First-principles data

formula & space group & system & method & remark & result \\
\hline
iPr-dad adsorbed on Al-terminated NiAl(100) & - & iPr-dad: 1,4-diisopropyl-1,4-diazabutadiene & rev-vdW-DF2 & - & d_min(N–Al), adsorbate N to surface Al 2.04 angstrom; d_min(C–Al), adsorbate C to surface Al 2.02 angstrom; maximum C–C bond distance in the adsorbate 1.56 angstrom; d_max(C-N) within the adsorbate 1.56 angstrom \\
monoclinic Ga2O3 & - & S_O, O sublattice position coordinated by 3 Ga atoms, mean separation 1.91 Å, total spin magnetization 0 μB (charge state +4), 1 μB (charge state +3), metastable state of the +4 defect & DFT-HSE06 & it has rearranged away from the named sites; the same atoms are lower as another defect; a lower electronic state was found; one charge is never the lowest (negative U); one vibration describes it poorly; from an extrapolated curve; such barriers missed their lab check, and real ones can be far lower & classical barrier to electron trapping by the defect in charge state +4, from configuration-coordinate curves 0.01 eV; electron capture barrier from Marcus theory (initial charge state +4) 0.02 eV \\
HfAl3 & I4/mmm, No. 139 & isolated 0.7 nm thick (112) slab, D022-type, 3 atomic planes & PBEsol on rescaled r2SCAN geometries & - & DOS at E_F 0.682 states/(eV atom) \\
CH2CHCCH adsorbed on Ti5Si3(0001) exposing both Si and Ti atoms & - & - & optB88-vdW//rev-vdW-DF2 & the same calculation in rev-vdW-DF2 missed its lab check on binding energies; the program warned about an electronic state & adsorption Gibbs free energy ΔG_ads(T, p) at T = 200 °C and p = 10 Pa, harmonic approximation -3.08 eV; adsorption Gibbs free energy ΔG_ads(T, p) at T = 300 °C and p = 10 Pa, harmonic approximation -2.78 eV; adsorption Gibbs free energy ΔG_ads(T, p) at T = 400 °C and p = 10 Pa, harmonic approximation -2.48 eV \\
bare (001) surface of the monoclinic polymorph of ZrO2 & - & ordered monolayer of the sulfonic acid C8H18O3S (R-SO3H → RSO3* + H*, R = octyl, H* on a surface anion) & optB88-vdW on rev-vdW-DF2 geometries & this kind of calculation missed its lab check; at one density or more, includes a rearrangement of the surface & optimal packing density in terms of energy per molecule, comparing 2.48 and 3.73 3.73 molecules/nm² \\
HfO2(-111) (monoclinic, hydroxylated, 2.3 terminal OH nm⁻² + 2.3 bridging OH nm⁻²) & - & C atom (in C3H7AlO; bonded to 3 H and C; one of 2 alike) of the adsorbed product of the step O-H* + O-AlMe(OiPr)* → (O)2Al(OiPr)* + CH4 (earlier: AlMe2(OiPr) monomer binds at O-H and loses Me as CH4), at a coverage of 0.76/nm² & HSE06 ΔSCF on r2SCAN+rVV10 geometries & its lab check passed, but had no case like this; the product may have lower forms & C 1s core ionization energy (relative to the vacuum level of the surface with no adsorbate, calibrated using one experimental peak) 289.81 eV \\
4H-SiC & P6_3mc, No. 186 & (Sc_Si + P_Si) complex, 4H structure, charge state 0, defect point group C1 & RPBE at r2SCAN's lattice & - & average distance between the defect P atom and 2 neighboring C atoms 1.781 angstrom \\
TiB2 & P6/mmm & AlB2-type structure, in tension along [2-1-10], other stresses relaxed & DFT-r2SCAN & past the first instability in r2SCAN & true stress σ at a tensile strain of 20% 71.9 GPa; true stress σ at a tensile strain of 22.5% 74.0 GPa; true stress σ at a tensile strain of 25% 75.0 GPa; true stress σ at a tensile strain of 27.5% 74.8 GPa; true stress σ at a tensile strain of 30% 73.9 GPa; true stress σ at a tensile strain of 32.5% 72.1 GPa \\
non-crystalline In–Ga–Zn oxide with [In]:[Ga]:[Zn] = 3:1:1 & - & In atom (neighbours O at 2.11, 2.15, 2.29, 2.34 and 2.60 Å; H at 1.94 Å; nearest metal Ga at 3.38 Å; 1.94 Å from the defect) at an O vacancy holding two H (charge 0; as two H on metals; the missing O was bonded to 4 In; nearest metals In at 2.1 Å, In at 2.2 Å, In at 2.4 Å, In at 2.6 Å and In at 3.8 Å) & DFT-r2SCAN & not checked against measurements; a learned potential made the glass; the structure isn't a minimum in HSE06; with the core hole its sign may differ & initial-state ΔBE(In 1s) vs. the In mean in the defect-free film 0.76 eV; change in the atom's initial-state In 1s binding energy on introducing the defect 0.31 eV \\
rhombohedral Bi2Te3 & R-3m & K on Bi's site & r2SCAN+rVV10 & - & Q_Bader(K), q = 0 0.77 e; Q_Bader(K), q = -2 0.74 e \\
a-Al2O3 on a-In3GaZn2O8 & - & Zn atom (bonded to 3 O at 1.99 to 2.12 Å and 1 Zn at 2.48 Å; 2.0 Å from the defect's centre; 7.3 Å into the amorphous In3GaZn2O8 from the other interface) at an O vacancy (charge 0; 6.8 Å into the amorphous In3GaZn2O8 from the interface) in a stack & HSE06 ΔSCF & atoms' shifts narrowly missed their lab check; one small model of the interface; includes a wider rearrangement of the stack; atoms move off their sites & Zn 2p core-level shift relative to the same atom in the defect-free structure -0.68 eV \\
monoclinic Hf0.5Zr0.5O2, space group P21/c, doped with magnesium (6.25% of cation sites) and containing 3.12% compensating oxygen vacancies & - & polar-phase (001) in-plane lattice, ε_∥ = 0%, this phase in its lowest-energy epitaxial orientation, single quasirandom Hf15Zr15Mg2O62 supercell & r2SCAN+rVV10 & not checked against measurements & energy above the polar Pca2_1 film -32.6 meV per formula unit \\
amorphous SiO_x (x = 1.5) in a supercell of composition Si44O66 & - & reaction Si-O + H2 → Si-H + H-O of one molecule with one Si-O bond, attack on Si bonded to 2 O and 2 Si, at one 1.66 Å bond chosen for a low-energy TS, the leaving O linking 2 Si at 147° & transition-state theory on r2SCAN+rVV10 & not checked against measurements; the glass is a bond-switching model; no tunnelling or back reaction & common logarithm of the preexponential factor A in s⁻¹ (T = 900 °C, zero-point contribution included) 10.1 \\
aqueous oxidation of the Ge-Ge bond of Ge(OGeH3)(GeH3)2-GeH3 (a cluster model of germanium under its native oxide) by H2O2 & - & one-step oxidation pathway at c_etchant = 1 M, model with 3 additional explicit H₂O & r2SCAN-D4/SMD//B3LYP-D4 & this method missed its lab check; the change with temperature is unreliable; another saddle is lower in this method; ωB97M-V's barriers for Ge and SiGe are far above those from measured etch rates & log10 of the Eyring rate constant per bond (s⁻¹) at 80 °C and 1 M etchant -4.9 \\
H atom adsorbed on Rh(111) at an I precoverage of 5.0 nm⁻² & - & periodic surface cell of 1.01 square nanometres & r2SCAN+rVV10//rev-vdW-DF2 & the same calculation in rev-vdW-DF2 missed its lab check on clean surfaces; the slab's lower magnetic state isn't used & H2(g)-referenced formation energy -0.45 eV; shift in adsorption energy vs. the clean surface (positive if weaker) 0.18 eV \\
Mo(110) covered by a half-monolayer O adlayer in threefold hollows, (2×1) periodicity & - & one impact of a neutral 15 eV Ar atom, normal incidence, aimed at a point 0.1 Å from the middle of the widest gap between the top atoms, trajectory passing 1.57 Å from a Mo atom 0.1 Å below the top and 1.60 Å from a Mo atom 0.1 Å below the top, slab at 0 K, depth measured down from the host's highest atom, negative above it & r2SCAN molecular dynamics & one trajectory, not a mean & E_kin of the projectile at 1.3 fs 15.03 eV; E_kin of the projectile at 8.9 fs 14.98 eV; E_kin of the projectile at 16.6 fs 14.58 eV; E_kin of the projectile at 24.5 fs 13.12 eV; E_kin of the projectile at 33.1 fs 8.60 eV; E_kin of the projectile at 40 fs 3.26 eV \\